revPBE+D3 predicts that lithiophilite (lithium manganese phosphate) (remark: D3 may have made this false) has a formation energy from the elements of -2.14 eV per atom.